Simulation summary

atomic nitrogen adsorbed on the Si–Ti-terminated (0001) surface of Ti5Si3 (the most weakly bound atom of an adsorbed layer of 4.2 N atoms/nm² (2 per cell), with the others left on the surface, most stable site) was studied in rev-vdW-DF2 (remark: metastable, as a structure with one of the layer's atoms under the surface lies lower), where its vertical position of N above the clean surface's outermost atoms equals 0.32 Å, its shortest N–Si distance equals 1.72 Å, its shortest N–Ti distance equals 1.88 Å, its shortest distance from this nitrogen atom to another nitrogen atom of the layer equals 3.43 Å and its Bader charge of the nitrogen atom equals -1.72 e.